DFT results

According to r2SCAN+rVV10, N2 adsorbed on bare TiN(100) (coverage 0.86 per nm², intact) (remark: this method missed its lab check; the program warned about an electronic state) has an Ead (negative values indicate attraction to the surface) of -0.54 eV.

According to r2SCAN+rVV10, the reaction Al(OCH3)2* + F* → Al vacancy + AlF(OCH3)2(g) at a top Al atom (originally bonded to 3 F and 3 O) on fluorinated α-Al2O3(0001) with 10.2 F/nm² (surface: rebuilt, cell area: 1.37 nm²) (remark: not checked against measurements; the starting site has a lower form; the surface has many rebuilt forms, and lower ones may exist) has a desorption energy (E_des) of the etch product of 6.44 eV.

According to PBEsol + non-self-consistent spin-orbit coupling on rescaled r2SCAN geometries, an unsupported nanowire of diameter 0.46 nm with its axis along [100], made of rhodium silicide in P2_13 (wire stoichiometry Rh3Si3, 6 atoms in the 1D unit cell, temperature 300 K, axial current flow) (remark: not checked against measurements; partly reconstructed from the ideal cut) has a ballistic conductance of 3.00 G₀, a ballistic conductance per unit cross-sectional area of 1.42 ×10¹⁵ S/m², a ballistic conductance per unit area normalised by its bulk value of 14.9 and a (σ/τ)/(σ/τ)_bulk at equal constant τ of 29.0.

According to HSE06, Zr on Al's site in Al7BN8 in Cm (an ordered alloy, on the 4b site with 4 N neighbours at a mean 1.90 Å) (remark: less sure for a partly filled d or f shell; a charge may not be stable; the carriers may be the host's own; the host's gap may be too narrow; this method missed its lab check) has a (1−/3−) level relative to the valence band maximum of 5.00 eV and a (1−/3−) level's depth below the conduction band minimum of 0.05 eV.

At the HSE06-D3(BJ)//r2SCAN+rVV10 level, the reaction H* + H* → H2(g) (recombinative desorption) at neighbouring atoms of two dimers in one row (Si-H and Si-H) on otherwise clean Si0.5Ge0.5(001)-2×1 (2.46 nm² slab cell) (remark: not checked against measurements; one random arrangement of the alloy) shows a reaction energy to the separated products of 1.76 eV, a ΔEr to the adsorbed product state, prior to desorption of 1.66 eV and an E_des (product) of 0.11 eV.

At the r2SCAN ΔSCF on r2SCAN+rVV10 geometries level, a surface Ti atom (bonded to H and 8 Si, and to S of the adsorbate; level with the adsorbate-free surface's top heavy atom) beside reacted H2S (split into SH (on Si and Ti) and H (on Si and Ti)) on clean C54-TiSi2(001) slab (adsorbed at a surface density of 0.64 × 10¹⁴ per cm²) (remark: its lab check passed, but had no case like this; the thin slab distorts; the surface is metastable, as it has a lower form; its calibration, in a metal, may not carry over; other products may be lower) shows a Ti 2p3/2 BE (vs. EF, one-point calibration to experiment) of 453.98 eV.

At the transition-state theory on PBE0-D3(BJ) level, the gas-phase reaction SnH3(tBu) → SnH4 + Me2C=CH2 (remark: not checked against measurements) shows a log10 of the high-pressure-limit unimolecular rate constant k∞ in s⁻¹ at 200 °C of -23.1, a log10 of the high-pressure-limit unimolecular rate constant k∞ in s⁻¹ at 300 °C of -16.7 and a log10 of the high-pressure-limit unimolecular rate constant k∞ in s⁻¹ at 400 °C of -12.1.

According to transition-state theory on HSE06-D3(BJ)//r2SCAN+rVV10, the reaction Ru(PhEt)(Et-chd·H)* + H2 → Ru(Et-chd·H)(H2)* + PhEt (with further changes of bonds) on methylated amorphous SiO2 (a model of SiOCH), with 2.8 Si-CH3 and 1.4 OH per nm², carrying the product of O-H* + Ru(PhEt)(Et-chd) → O-Ru(PhEt)(Et-chd·H)* (in-plane cell area 1.45 nm², pressure of the gas 10 Pa) (remark: not checked against measurements; a lower path may exist; a structure isn't fully relaxed; an unconfirmed saddle; one patch of a glass that a learned potential made; other bonds change too; the saddle may be that of another motion; the slab may have a lower form; with estimated vibrations) has a log10 of the reverse rate constant in s⁻¹ at 250 °C of -1.4.

At the r2SCAN+rVV10//rev-vdW-DF2 level, the reaction Al(C2H5)3Cl* → Al(C2H5)2Cl* + C2H5* on Al-terminated Al3Ti(110) (remark: this method puts whole depositions too far uphill) shows a ΔrE for separately adsorbed species of -0.32 eV.

According to r2SCAN ΔSCF on r2SCAN+rVV10 geometries, a surface Mo atom (bonded to 10 Mo, and to Cl and Ti of the adsorbate; 0.1 Å below the adsorbate-free surface's top heavy atom; one of 2 alike) beside intact adsorbed TiCl4 on pristine Mo(110) (adsorbed at a surface density of 0.89 × 10¹⁴ per cm²) (remark: its lab check passed, but had no case like this; partly dissociated, with a bond stretched by over 18%; at best metastable, as a reacted form is lower) has a Mo 3d5/2 BE (vs. EF, one-point calibration to experiment) of 227.53 eV, a Mo 3d5/2 CLS relative to the substrate component of -0.37 eV, an initial-state component of the Mo 3d5/2 binding energy shift with respect to the substrate line of -0.33 eV and a core-hole screening contribution to the Mo 3d5/2 BE shift relative to the substrate signal of -0.04 eV.

At the r2SCAN+rVV10 level, In-doped wurtzite GaN with In on 33.3% of cation sites ((0001)-oriented film at -3% biaxial strain, single Ga32In16N48 special quasirandom structure) shows an ECN(Ga) of 4.0, an average length of bonds to Ga of 1.933 angstrom, an ECN(In) of 4.0, an average length of bonds to In of 2.103 angstrom, an ECN(N) of 3.8 and an average length of bonds to N of 1.972 angstrom.

At the BEEF-vdW on rev-vdW-DF2 geometries level, an ordered monolayer of the thiol C11H24S (R-SH → RS* + ½ H2, R = undecyl) on pristine Co(0001) (coverage 4.76 molecules nm⁻², 1 per surface cell) (remark: this kind of calculation missed its lab check; such changes were mostly too negative) shows a ΔΦ of -1.64 eV.

At the HSE06 on r2SCAN geometries level, a Ga atom (bonded to 4 O; 3.08 Å from the defect) at interstitial H (charge +1; as a hydroxyl; nearest metals Zn at 2.5 Å, Ga at 2.5 Å, In at 2.6 Å, In at 2.8 Å and In at 2.9 Å) in amorphous In-Ga-Zn oxide (In:Ga:Zn = 3:1:2) (remark: such values missed their lab check; a learned potential made the glass) shows a quadrupole interaction constant C_Q of the ⁷¹Ga nucleus of 12.3 MHz.

According to scalar-relativistic CCSD(T), a single gas-phase pair of neutral Zn and Se atoms (lowest state found, referenced to the free atoms) (remark: not checked against measurements) has an energy relative to the separated atoms at R = 0.35 Å of 4508.7 eV, an energy relative to the separated atoms at R = 0.4 Å of 3098.4 eV, an energy relative to the separated atoms at R = 0.45 Å of 2223.2 eV, an energy relative to the separated atoms at R = 0.5 Å of 1625.8 eV, an energy relative to the separated atoms at R = 0.6 Å of 902.8 eV and an energy relative to the separated atoms at R = 0.7 Å of 531.3 eV.

At the rev-vdW-DF2 level, the δ-Ni2Si(100) slab in which one Ni atom 0.7 Å below the Ni-terminated surface is replaced by Sb (off-site relaxation of Sb, indices for a cell with b < a < c) shows a height h of Sb above the top atoms of the bare surface of 0.78 angstrom, an off-site relaxation distance of antimony of 1.94 angstrom, a r(Sb–nearest Si) of 2.62 angstrom, a r(Sb–nearest Ni) of 2.71 angstrom, a partial charge on Sb from Bader analysis of 0.13 e and a max. host atom displacement of 0.62 angstrom.

According to r2SCAN, an O atom (bonded to 1 In, 1 Ga and 1 Zn; 2.18 Å from the defect) at interstitial H (charge +1; as a hydroxyl; nearest metals Zn at 2.5 Å, Zn at 2.5 Å, Zn at 2.5 Å, In at 2.6 Å and Zn at 3.1 Å) in amorphous In-Ga-Zn oxide (In:Ga:Zn = 1:3:6) (remark: not checked against measurements; a learned potential made the glass; without the cell's charged background, about 0.2 eV higher per unit of positive charge; with the core hole its sign may differ) has an initial-state O 1s core-level shift (CLS) from the mean O binding energy in the defect-free film of -0.23 eV and an initial-state ΔBE(O 1s) vs. the same atom without the defect of 0.22 eV.

According to ωB97X-D3(BJ), gaseous CuCp(PMe3)⁺ (doublet, cation of: (cyclopentadienyl)(trimethylphosphine)copper) has a zero-point vibrational energy of 5.385 eV.

According to a collision-limit estimate on ωB97M(2)//PBE0-D3(BJ), the gas-phase reaction AsMe2I → AsMe2 + I (remark: not checked against measurements) has an upper limit of log10 k∞ (k∞ in s⁻¹) at 200 °C of -8.3, an upper limit of log10 k∞ (k∞ in s⁻¹) at 300 °C of -4.1 and an upper limit of log10 k∞ (k∞ in s⁻¹) at 400 °C of -1.1.

According to rev-vdW-DF2, the reaction CH3* → CH2* + H* on Al/Co-terminated CoAl(110) has a TS C···H distance (bond cleavage) of 1.72 angstrom, a magnitude of the TS imaginary frequency with the slab atoms held fixed of 682 cm⁻¹, a Q_ads^TS (Bader, net) of -0.70 e and a ZPE correction to Ea,fwd of -0.11 eV.

According to ωB97X-D3(BJ), the gas-phase oxidative addition Rh(EtCp)(CO) + NH3 → RhH(EtCp)(NH2)(CO) has a Hirshfeld atomic charge on rhodium in reactant 1 of 0.21 e, an internuclear distance of the reacting N–H bond in the second reactant of 1.01 angstrom, a Mayer bond order of the reacting N-H bond in the second reactant of 1.00 and a N Hirshfeld charge (reactant 2) of -0.33 e.

At the r2SCAN+rVV10 level, a free-standing (100) slab of polar orthorhombic (Pca21) Hf0.5Zr0.5O2 with 6 cation layers (polar axis c, Hf and Zr in alternate planes, 1×2 cell, bare, doped with 1 Ge for Hf per 51 Å² cell, dopants in the outermost cation layer at the face with the lower vacuum level before doping) (remark: not checked against measurements; the doped film is only metastable; the k-mesh can miss a band edge) shows an ionisation energy (face with the higher vacuum level before doping) of 7.59 eV, an ionisation energy (face with the lower vacuum level before doping) of 7.32 eV, an electron affinity (face with the higher vacuum level before doping) of 3.46 eV, an electron affinity (face with the lower vacuum level before doping) of 3.19 eV and a computed Eg (counting any surface states) of 4.13 eV.

According to transition-state theory on optB88-vdW//r2SCAN+rVV10 (no better than guessing on published processes), the initial uptake of tricarbonyl(trimethylenemethane)ruthenium after the inhibitor N,N-dimethylaniline (100 Pa; a full layer wherever it stays) on bare (100)-oriented TiN relative to amorphous Si3N4 with surface group densities of 4.3 nm⁻² for NH2 and 4.3 nm⁻² for NH (precursor pressure of 10 Pa) (remark: r2SCAN+rVV10 missed its lab check on sticking probabilities; first steps on ideal surfaces, not a film's selectivity; one patch of a glass that a learned potential made; the limits are for a further step that takes 1 s or no time; the slab has a lower form; this approach missed its lab check on selectivity) has a lower limit of the base-10 logarithm of the rate of uptake on TiN(100) relative to that on Si3N4 at 150 °C of 5.0, a lower limit of the base-10 logarithm of the rate of uptake on TiN(100) relative to that on Si3N4 at 250 °C of 1.6, a lower limit of the base-10 logarithm of the rate of uptake on TiN(100) relative to that on Si3N4 at 350 °C of -0.8, an upper limit of the common logarithm of the ratio of the uptake rate on the (100) surface of TiN to that on Si3N4 at 150 °C of 11.7, an upper limit of the common logarithm of the ratio of the uptake rate on the (100) surface of TiN to that on Si3N4 at 250 °C of 11.2 and an upper limit of the common logarithm of the ratio of the uptake rate on the (100) surface of TiN to that on Si3N4 at 350 °C of 9.0.

According to HSE06 on r2SCAN+rVV10 geometries, lanthanum- and aluminum-doped Pca2_1 ZrO2 with the two dopants on 3.12% and 3.12% of the cation sites respectively and 1.56% of the O sites vacant for charge compensation (zero stress, one Zr30LaAlO63 SQS supercell, coherent switching, oxygen moving across the cation planes, Pbcm pathway) (remark: not checked against measurements) has an energy barrier to polarisation reversal, ΔEb of 149.3 meV per formula unit.

At the r2SCAN level, wurtzite GaN with Ca on 16.7% of the cation sites and Si on 16.7% of the cation sites (stress-free, one quasi-random Ga32Ca8Si8N48 cell, single domain) (remark: not checked against measurements; functionals disagree widely) shows an e33 of 0.58 C m⁻².

At the LDA level, O-deficient monoclinic HfO2 (P21/c) with 1.56% of O sites vacant and uncompensated (no external stress, supercell composition Hf32O63) (remark: not checked against measurements) shows a ΔE vs. Pca2_1 of -43.8 meV per formula unit.

At the r2SCAN+rVV10//rev-vdW-DF2 level, the reaction cyclo[C(C(CH)(CH3))CHCHC(CH3)CHCH]* + O* → cyclo[C(C(C)(CH3))CHCHC(CH3)CHCH]* + OH* on Ru(0001) (remark: the same calculation in rev-vdW-DF2 missed its lab check) shows an E_act vs. separately adsorbed reactants of 1.63 eV.

At the r2SCAN level, Si_O in m-hafnium dioxide (at the 4e position, surrounded by 3 hafnium and 1 oxygen atoms averaging 2.19 Å away) shows a distance between Si and its nearest neighbor O in the +6 charge state of 1.67 angstrom, a displacement of Si from the lattice site in charge state +6 of 1.87 angstrom, a distance between Si and its nearest neighbor O in the +4 charge state of 1.67 angstrom, a displacement of Si from the lattice site in charge state +4 of 1.36 angstrom, a distance between Si and its nearest neighbor O in the +2 charge state of 1.73 angstrom and a displacement of Si from the lattice site in charge state +2 of 1.34 angstrom.

At the r2SCAN+rVV10 level, the hcp Ru(0001) / one sheet of 2H-TaS2 / hcp Ru(0001) junction (bottom to top, 13:9:13 surface-cell match, max strain 1.3%, close-packed rows of each layer rotated 14° then 14° from the layer below, zigzag rows for the sheet) (remark: an idealized interface) shows an interlayer spacing (between the lower Ru and the 2H-TaS2) of 2.22 Å, a shortest Ru-S distance (between the lower Ru and the 2H-TaS2) of 2.34 Å and a shortest Ru-Ta distance (between the lower Ru and the 2H-TaS2) of 3.67 Å.

At the transition-state theory with Eckart tunneling on ωB97M-V//ωB97X-D3(BJ) level, the gas-phase ligand-exchange reaction In(CH3)3 + SiH3N(CH3)2 → In(N(CH3)2)(CH3)2 + SiH3CH3 (remark: not checked against measurements) shows a log10 of the high-pressure-limit rate constant (cm³ molecule⁻¹ s⁻¹) at 100 °C of -25.7, a log10 of the high-pressure-limit rate constant (cm³ molecule⁻¹ s⁻¹) at 200 °C of -23.8, a log10 of the high-pressure-limit rate constant (cm³ molecule⁻¹ s⁻¹) at 300 °C of -22.5 and a log10 of the high-pressure-limit rate constant (cm³ molecule⁻¹ s⁻¹) at 400 °C of -21.5.

According to ωB97M-V/C-PCM//B3LYP-D4, HF-mediated hydrolytic cleavage of the Si–Si bond of the silicon model cluster SiH(SiH3)2-SiH3 in water (direct mechanism with no adduct intermediate, 3 additional explicit waters, etchant concentration 1 mol/L) (remark: this method missed its lab check; the change with temperature is unreliable) has a log10 k (Eyring, per bond, k in s⁻¹, 80 °C, 1 M etchant) of -13.3.

According to PBEsol + Boltzmann transport with a constant mean free path, Lu5Ir3 in P6_3/mcm (structure optimized with r2SCAN) (remark: not checked against measurements) has a transverse orbital magnetoresistance Δρ/ρ at Bλ = 100 T nm (averaged over three axes) of 3.4 %, a transverse orbital magnetoresistance Δρ/ρ at Bλ = 1000 T nm (averaged over three axes) of 76 %, a longitudinal orbital MR ratio [ρ(B) − ρ(0)]/ρ(0) at Bℓ = 100 T nm, three-axis mean of 1.9 % and a longitudinal orbital MR ratio [ρ(B) − ρ(0)]/ρ(0) at Bℓ = 1000 T nm, three-axis mean of 24 %.

According to r2SCAN, Ge replacing Ir at the coherent twin interface with (111) twin plane in iridium in Fm-3m (remark: not checked against measurements) has a ΔE_seg (site adjacent to the fault plane, nearest position, negative = segregation favored) of -0.106 eV.